Formula & Symmetry & Functional & Remark & Result \\
\hline
triclinic RbSb$_2$S$_4$ & P$\bar{1}$ & PET-MAD-S 1.6+D3(BJ) (machine-learned potential) & doubtful: it relaxed to a cell whose proportions differ from the given one's by over 8% & shear modulus (Hill average) 10.99 GPa; Young's modulus (Hill average) 27.55 GPa; highest zone-centre vibration of the computed cell 457.3 cm⁻¹; Poisson's ratio (Hill average) 0.253; longitudinal speed of sound in a polycrystal 2.863 km/s; transverse speed of sound in a polycrystal 1.647 km/s \\
monoclinic ordered Hf$_{0.25}$Zr$_{0.25}$Ti$_{0.5}$Si$_2$ & Cm & MACE-MPA-0 (machine-learned potential) & - & shear modulus (Hill average) 102.8 GPa; Young's modulus (Hill average) 249.3 GPa; highest zone-centre vibration of the computed cell 408.5 cm⁻¹; energy of mixing from HfTiSi4 and ZrTiSi4 in the Amm2 structure 1.317 meV/atom; Poisson's ratio (Hill average) 0.213; longitudinal speed of sound in a polycrystal 7.280 km/s \\
orthorhombic InGaAsN & Pmc2$_1$ & PET-MAD-S 1.6 (machine-learned potential) & - & shear modulus (Hill average) 38.65 GPa; Young's modulus (Hill average) 102.1 GPa; highest zone-centre vibration of the computed cell 566.3 cm⁻¹; energy of mixing from InGaN2 and InGaAs2 in the Pmc21 structure 113.8 meV/atom \\
orthorhombic ordered Mg$_{0.5}$Cd$_{0.5}$SO$_4$ & Amm2 & MACE-MPA-0 (machine-learned potential) & - & shear modulus (Hill average) 29.38 GPa; Young's modulus (Hill average) 75.95 GPa; highest zone-centre vibration of the computed cell 1132 cm⁻¹; Poisson's ratio (Hill average) 0.292; longitudinal speed of sound in a polycrystal 5.241 km/s; transverse speed of sound in a polycrystal 2.839 km/s \\
monoclinic ordered Cd$_{0.75}$Hg$_{0.25}$Te$_{0.5}$S$_{0.5}$ & Cm & SevenNet-l3i5 (machine-learned potential) & - & shear modulus (Hill average) 12.02 GPa; Young's modulus (Hill average) 32.75 GPa; highest zone-centre vibration of the computed cell 237.8 cm⁻¹; energy of mixing from Cd3HgTe4 and Cd3HgS4 in the Cm structure 46.20 meV/atom; Poisson's ratio (Hill average) 0.362; longitudinal speed of sound in a polycrystal 3.124 km/s \\
tetragonal ordered Mg$_{0.5}$Cd$_{0.5}$SiAs$_2$ & I$\bar{4}$ & SevenNet-0 (machine-learned potential) & - & shear modulus (Hill average) 19.74 GPa; Young's modulus (Hill average) 53.31 GPa; highest zone-centre vibration of the computed cell 350.3 cm⁻¹; energy of mixing from CdSiAs2 and MgSiAs2 in the I-42d structure -4.764 meV/atom; Poisson's ratio (Hill average) 0.350; longitudinal speed of sound in a polycrystal 4.537 km/s \\
BaPd2PAs & P4/mmm & DFT-PBEsol & - & shear modulus (Hill average) 27.74 GPa; Young's modulus (Hill average) 73.17 GPa; elastic constant C11 151.1 GPa; elastic constant C12 31.76 GPa; elastic constant C13 46.38 GPa; elastic constant C33 77.76 GPa \\
rhombohedral ordered Ga$_{0.5}$Al$_{0.5}$As$_{0.5}$Sb$_{0.5}$ & R3m & MACE-MPA-0 (machine-learned potential) & - & shear modulus (Hill average) 27.97 GPa; Young's modulus (Hill average) 72.01 GPa; elastic constant C11 101.1 GPa; elastic constant C12 38.49 GPa; elastic constant C13 29.98 GPa; elastic constant C33 109.2 GPa \\
Ga2AlAs3 & Cmc21 & PET-OMAD-S (machine-learned potential) & - & shear modulus (Hill average) 36.09 GPa; Young's modulus (Hill average) 91.77 GPa; Poisson's ratio (Hill average) 0.271; Vickers hardness (empirical estimate) 5.450 GPa; longitudinal speed of sound in a polycrystal 4.920 km/s; transverse speed of sound in a polycrystal 2.756 km/s \\
triclinic Al$_4$In$_2$WO$_{12}$ & P1 & MACE-MPA-0+D3(BJ) (machine-learned potential) & - & shear modulus (Hill average) 58.83 GPa; Young's modulus (Hill average) 159.3 GPa; highest zone-centre vibration of the computed cell 880.6 cm⁻¹; energy of mixing from Al6WO12 and In6WO12 in the R-3 structure 53.64 meV/atom; Poisson's ratio (Hill average) 0.354; longitudinal speed of sound in a polycrystal 6.587 km/s \\
hexagonal ordered GaSe$_{0.5}$S$_{0.5}$ & P$\bar{6}$m2 & PET-OMat-S+D3(BJ) (machine-learned potential) & - & shear modulus (Hill average) 22.30 GPa; Young's modulus (Hill average) 54.69 GPa; elastic constant C11 107.8 GPa; elastic constant C12 23.90 GPa; elastic constant C13 8.56 GPa; elastic constant C33 40.34 GPa \\
hexagonal CoCu & P6$_3$/mmc & SevenNet-0 (machine-learned potential) & - & shear modulus (Hill average) 48.62 GPa; Young's modulus (Hill average) 131.4 GPa; elastic constant C11 228.7 GPa; elastic constant C12 134.0 GPa; elastic constant C13 87.42 GPa; elastic constant C33 247.3 GPa \\